Computed values

## AsNiSb (Pmn21, #31), neutral antisite antimony on the nickel sublattice, 24-atom cell, from the pure elements
HSE results
remark: doubtful: it includes the strain energy of another functional's geometry
E_f: 2.27 eV

## MnTe2S6 (C2/m), neutral Mn-on-Te antisite, 27-atom cell, from the pure elements
LDA results
remark: doubtful: it includes the strain energy of another functional's geometry
E_f: -1.48 eV

## scandium vanadium aluminum oxide (ScV2AlO6) (R3, #146), neutral aluminum vacancy defect, 40-atom cell, from the pure elements
GGA-PBEsol results
E_f: 3.04 eV

## intermetallic TiIr2In (P4/mmm, #123), neutral nitrogen interstitial, 32-atom cell, from the pure elements
GGA-PBEsol results
E_f: -0.34 eV

## magnesium hafnium platinum antimonide (MgHfPt2Sb2) (Fdd2, #43), neutral hafnium vacancy defect, 24-atom cell, from the pure elements
r²SCAN results
E_f: 3.32 eV

## chromium tungsten molybdenum carbide (Cr3WMo2C6) (P3m1, #156), neutral molybdenum vacancy defect (site 1 of 2), 48-atom cell, from the pure elements
optB86b-vdW results
remark: doubtful: it includes the strain energy of another functional's geometry
E_f: 5.77 eV

## TlSe-type InKS2, neutral potassium vacancy defect, 32-atom cell, from the pure elements
PET-OMat-S (machine-learned potential) results
E_f: 2.24 eV

## AlAu2InPd2Ti2 (P-4m2, #115), neutral aluminum vacancy defect, 32-atom cell, from the pure elements
SevenNet-0 (machine-learned potential) results
E_f: 1.32 eV